Calculated properties

Hf2ON2 in Cmc21 was studied in derived from evGW0 from r²SCAN and from G₀W₀@r²SCAN, where its widening by evGW0 of the gap by G0W0 equals 0.14 eV.